the reaction Si3H8* → SiH3SiH2* + SiH3* on Si-terminated C54-TiSi2(111) precovered with 3.7 N(CH3)2 per nm², 1.36 nm² cell by optB88-vdW//rev-vdW-DF2 (remark: the same calculation in rev-vdW-DF2 missed its lab check on clean surfaces' barriers; the layer rearranges into a higher form than its reference, and a lower one may exist; a lower path, on which other bonds change too, may exist) -> reverse barrier height, E_b,rev, from products at infinite separation on the surface 1.25 eV
the reaction HCOOH* → COOH* + H* on Ru(10-15) precovered with 2.2 tmm per nm², 1.35 nm² cell, tmm: trimethylenemethane by RPBE//rev-vdW-DF2 (remark: the layer rearranges into a lower form than its reference; the layer has a lower arrangement that the search missed; the barrier may be too high, as the path starts above the reactants' lowest state; counts from the reactant's rearranged layer; the top may be too high, as its layer is in a higher form than the reactant's; the search may have missed a lower arrangement of the layer) -> reverse barrier height, E_b,rev, from products at infinite separation on the surface 1.07 eV
H2 dissociation (H2* → 2 H*) on Mo(110) with 12.5 preadsorbed CO per nm², 1.12 nm² cell by r2SCAN+rVV10//rev-vdW-DF2 (remark: the same calculation in rev-vdW-DF2 missed its lab check on clean surfaces' barriers; getting through the layer probably has a higher barrier) -> reverse barrier height, E_b,rev, from products at infinite separation on the surface 2.20 eV
reaction Rh(Me-amd)(CO)* → Rh(Me-amd)* + CO* on Si-terminated MnP-type RhSi(011) (axes b < a < c) precovered with 15.2 Si per nm², 1.58 nm² cell, Me-amd: N,N'-dimethylacetamidinate by RPBE//rev-vdW-DF2 (remark: the surface itself rearranges; the barrier may be far too high, as the path may not begin at the reactant's lowest pose) -> reverse barrier height, E_b,rev, from products at infinite separation on the surface 0.14 eV
O3* → O2* + O* on Rh(111) precovered with 9.9 O/nm², 1.01 nm² cell by optB88-vdW//rev-vdW-DF2 (remark: the same calculation in rev-vdW-DF2 missed its lab check on clean surfaces' barriers; the layer rearranges into a higher form than its reference, and a lower one may exist; the saddle has no imaginary mode on a rigid slab; the search may have missed a lower arrangement of the layer) -> reverse barrier height, E_b,rev, from products at infinite separation on the surface 1.66 eV
HCl* dissociation step to Cl* + H* on NiSi(111), Ni/Si termination, 6.9 Cl per nm² precoverage, 1.16 nm² cell by r2SCAN+rVV10//rev-vdW-DF2 (remark: the same calculation in rev-vdW-DF2 missed its lab check on clean surfaces' barriers; the layer rearranges into a higher form than its reference, and a lower one may exist) -> reverse barrier height, E_b,rev, from products at infinite separation on the surface 1.24 eV
the reaction SiHCl3* → SiHCl2* + Cl* on Ru/Si-terminated CsCl-type RuSi(110) precovered with 7.2 Cl per nm², 0.97 nm² cell by r2SCAN+rVV10//rev-vdW-DF2 (remark: the same calculation in rev-vdW-DF2 missed its lab check on clean surfaces' barriers; the layer rearranges into a higher form than its reference, and a lower one may exist; an adsorbed state may be short-lived; the surface itself rearranges; DFT didn't follow the whole path) -> reverse barrier height, E_b,rev, from products at infinite separation on the surface 1.36 eV
dissociation of adsorbed CH3CHCH2 into adsorbed CH2CHCH2 and H on CO-precovered Ir(211) (7.3 CO per nm²), 1.09 nm² cell by optB88-vdW//rev-vdW-DF2 (remark: the same calculation in rev-vdW-DF2 missed its lab check on clean surfaces' barriers; the layer rearranges into a higher form than its reference, and a lower one may exist; the layer rearranges into a lower form than its reference; the layer has a lower arrangement that the search missed; the barrier may be too high, as the path starts above the reactants' lowest state) -> reverse barrier height, E_b,rev, from products at infinite separation on the surface 0.69 eV
SiH3Cl* → SiH3* + Cl*, Co/Si-terminated CoSi(100), 3.2 Me-amd nm⁻² precoverage, 1.56 nm² cell, Me-amd: N,N'-dimethylacetamidinate by optB88-vdW//rev-vdW-DF2 (remark: the same calculation in rev-vdW-DF2 missed its lab check on clean surfaces' barriers; the layer rearranges into a lower form than its reference; the layer has a lower arrangement that the search missed) -> reverse barrier height, E_b,rev, from products at infinite separation on the surface 1.50 eV